Calculations on the elementary step NH3* → NH2* + H* on Mo(110) precovered with 2.3 cyclopentadienyl groups per nm² (1.75 nm² cell) with RPBE//rev-vdW-DF2 (remark: the clean surface's cell may differ in width) yield an energy of the transition state less that on the clean surface, both relative to the gas of 0.37 eV.
With RPBE//rev-vdW-DF2, we obtain for the reaction H2* + O* → OH* + H* on Ru(0001) precovered with 11.8 O per nm² (1.02 nm² cell) (remark: it binds differently on the clean surface) an energy of the transition state less that on the clean surface, both relative to the gas of 1.54 eV.
Calculations on the reaction Rh(cod)(Cp)* → Rh(cyclo[CH2CH2CHCHCH2CHCHCH])(Cp)* + H* on Rh(111) precovered with 3.8 NH per nm² (1.57 nm² cell, cod: 1,5-cyclooctadiene) with optB88-vdW//rev-vdW-DF2 (remark: the same calculation in rev-vdW-DF2 missed its lab check on clean surfaces' barriers; it binds differently on the clean surface) yield an energy of the transition state less that on the clean surface, both relative to the gas of 0.31 eV.
With r²SCAN+rVV10//rev-vdW-DF2, we obtain for the reaction H2* → 2 H* on Ir(111) precovered with 7.8 F per nm² (1.03 nm² cell) (remark: the same calculation in rev-vdW-DF2 missed its lab check on clean surfaces' barriers; it binds differently on the clean surface; the clean surface's value is doubtful) an energy of the transition state less that on the clean surface, both relative to the gas of -0.84 eV.
With r²SCAN+rVV10//rev-vdW-DF2, we obtain for the reaction Cu(hfac)(vtms)* → Cu(hfac)* + vtms* on Al-terminated θ-CuAl2(001) precovered with 15.9 Al per nm² (1.83 nm² cell, hfac: hexafluoroacetylacetonate, vtms: vinyltrimethylsilane, SiC5H12) (remark: the same calculation in rev-vdW-DF2 missed its lab check on clean surfaces' barriers; the surface itself rearranges; only an estimate, as no saddle converged; the clean surface's value is doubtful; further bonds break past the saddle; it binds differently on the clean surface) an energy of the transition state less that on the clean surface, both relative to the gas of -0.37 eV.